{"formula": "CdZnO2", "sg": "R3m, No. 160", "case": "under an applied pressure of 4 GPa", "xc": "PET-OMat-S (machine-learned potential)", "remark": "without LO-TO splitting", "ω_max(Γ) [cm^-1]": 543}
{"formula": "SrGaSnH", "sg": "P3m1, No. 156", "case": "keeping the SrGaGeH lattice", "xc": "GGA-PBE", "remark": "without LO-TO splitting", "ω_max(Γ) [cm^-1]": 1202}